First-principles data

Calculations on europium gallium oxide (EuGaO₃) (space group C2/m) with r2SCAN meta-GGA yield a net magnetic moment of 1.20 μB per atom.
Calculations on zinc iron oxide (ZnFeO₂) (space group P4/mmm) with DFT-LDA yield a net magnetic moment of 0.68 μB per atom.